Simulation summary

At the r2SCAN+rVV10 with HSE06 band edges level, a film of ThP (100) on ZnGa2O4 (100) (remark: this method failed a lab check: a barrier's change between two metals on one substrate) shows an electron barrier of 0.65 eV and a hole barrier of 3.77 eV.
According to r2SCAN+rVV10 with HSE06 band edges, a film of ZrN (100) on CaO2 (001) (remark: this method failed a lab check: a barrier's change between two metals on one substrate) has an electron barrier of 4.43 eV and a hole barrier of 0.68 eV.
According to r2SCAN+rVV10, Ni (111) on Hf-terminated SrHfO3 (101) has a spacing of 2.15 Å.
At the HSE06 with spin–orbit coupling level, an InAs1−xPx (x = 0.875)/InP heterostructure, (001) orientation, at the in-plane lattice constant of InP shows an electron barrier from the first layer into the second of 0.058 eV, a hole barrier from the first layer into the second of 0.092 eV, a calculated first layer's gap of 1.234 eV and a calculated second layer's gap of 1.384 eV.
At the r2SCAN+rVV10 level, Mo (110)/InGaZnO4 (11-20) (remark: this method failed a lab check: work of separation) shows a work of separation of 2.41 J/m².
At the r2SCAN+rVV10 level, MgF2 (101)/tetragonal MoO2 (100) (remark: an idealized interface; this method failed its lab check) shows an inverse interface capacitance with frozen ions of 2.5 m²/F and an added equivalent oxide thickness with frozen ions of 0.9 Å.
According to r2SCAN with HSE06 band edges, a Hf5Ge3/CdSe (000-1) stack (remark: this method failed its lab check) has an electron barrier of -0.42 eV and a hole barrier of 1.83 eV.
According to r2SCAN+rVV10, Sb (0001) on Sc2O3 (110) (remark: this method failed a lab check: a work of adhesion's change between two substrates) has a work of separation of 0.48 J/m², a work of adhesion (at most twice the metal's surface energy) of 0.48 J/m² and a contact angle of 54 degrees.
At the r2SCAN with HSE06 band edges level, a TaPd2/3C-SiC (110) stack (remark: this method failed its lab check) shows an electron barrier of 0.50 eV and a hole barrier of 1.72 eV.
At the r2SCAN+rVV10 level, Pm-3m FeNi3(110) on Pm-3m BaSnO3(110) (remark: this method failed a lab check: work of separation) shows a work of separation of 2.13 J/m².
At the r2SCAN+rVV10 level, trigonal La2O3 (0001)/Ni (111) (remark: an idealized interface; this method failed its lab check) shows an inverse interface capacitance with relaxed ions of -0.9 m²/F and an added equivalent oxide thickness with relaxed ions of -0.3 Å.
At the r2SCAN+rVV10 level, Co(0001) on BaO-ended BaSnO3(001) (cubic perovskite structure) (remark: the interface didn't stay intact) shows a spacing of 1.25 Å.